DFT results

interstitial O near the interface of SiO2 on 4H-SiC(11-20), 0.6 Å into the amorphous SiO2 from interface 1, bonded to 2 Si at charge +2, bonded to 2 Si at charge -2
functional: HISS
remark: one site in one model; the defect moves or rebonds away from this site; the same calculation in HSE06 missed its lab check
E_t − E_v (+2/0), 4H-SiC: 1.29 eV